Formula	System	Theory	Remark	Result
non-crystalline SiO2 with 4.1 surface OH groups per square nanometer	reaction Ru(chd)(CO)3 → Ru(chd)(CO)2* + CO (Ru(chd)(CO)3 = tricarbonyl(1,3-cyclohexadiene)ruthenium) at a full inhibitor layer of (dimethylamino)trimethylsilane (bound by SiMe3(NMe2) + H* → SiC3H9* + C2H7N; 2.8 per nm²), less one molecule per cell,, at a gas pressure of 10 Pa, in a 1.45 nm² simulation cell	transition-state theory on HSE06-D3(BJ)//r2SCAN+rVV10	not checked against measurements; a product has no bond to the surface, and might desorb; one patch of a glass that a learned potential made; the slab has a lower form; with estimated vibrations	log10 of the net rate per site in s⁻¹, ignoring competing reactions (150 °C) -12.7; log10 of the net rate per site in s⁻¹, ignoring competing reactions (250 °C) -10.4; log10 of the net rate per site in s⁻¹, ignoring competing reactions (350 °C) -8.8
amorphous Si3N4 with 4.3×10¹⁴ cm⁻² NH2 and 4.3×10¹⁴ cm⁻² NH	reaction [C5H7O2]* + Ru(tmm)(CO)3 → [C5H7O2]Ru(tmm)(CO)2* + CO (Ru(tmm)(CO)3 = tricarbonyl(trimethylenemethane)ruthenium) at a full inhibitor layer of acetylacetone (enol) (bound by Hacac + NH2* → C5H7O2* + NH3; 3.4 per nm²), at a gas pressure of 10 Pa, in a 1.16 nm² simulation cell	transition-state theory on ωB97M-V//r2SCAN+rVV10	not checked against measurements; from a constrained structure, not a true saddle; its edge-sharing tetrahedra may be unusually reactive; one patch of a glass that a learned potential made; the slab has a lower form; with estimated vibrations	log10 of the net rate per site in s⁻¹, ignoring competing reactions (150 °C) -18.2; log10 of the net rate per site in s⁻¹, ignoring competing reactions (250 °C) -14.8; log10 of the net rate per site in s⁻¹, ignoring competing reactions (350 °C) -12.4
amorphous HfO2 with 6.7 OH per nm²	reaction OH* + CF3COOH → O2CCF3* + H2O, 1.19 nm² cell, gas at 10 Pa	transition-state theory on ωB97M-V//r2SCAN+rVV10	r2SCAN+rVV10 missed its lab check on sticking probabilities; an upper limit; no saddle was found; one patch of a glass that a learned potential made; with estimated vibrations	log10 of the net rate per site in s⁻¹, ignoring competing reactions (150 °C) 4.4; log10 of the net rate per site in s⁻¹, ignoring competing reactions (250 °C) 4.3; log10 of the net rate per site in s⁻¹, ignoring competing reactions (350 °C) 4.3; log10 of the net rate per site in s⁻¹, ignoring competing reactions (450 °C) 4.3
clean (0001) surface of ruthenium	reaction Ru(cymene)(chd) → C16H21Ru* + H* (by C-H scission; Ru(cymene)(chd) = (1,3-cyclohexadiene)(p-cymene)ruthenium) at a full inhibitor layer of acetic acid (bound by AcOH → C2H3O2* + ½ H2; 7.6 per nm²), at a gas pressure of 10 Pa, in a 1.57 nm² simulation cell	transition-state theory on r2SCAN+rVV10	not checked against measurements; from a constrained structure, not a true saddle; the final products' energy is unknown; the inhibitors move aside, over an unknown barrier; with estimated vibrations	log10 of the net rate per site in s⁻¹, ignoring competing reactions (150 °C) -47.1; log10 of the net rate per site in s⁻¹, ignoring competing reactions (250 °C) -38.6; log10 of the net rate per site in s⁻¹, ignoring competing reactions (350 °C) -32.9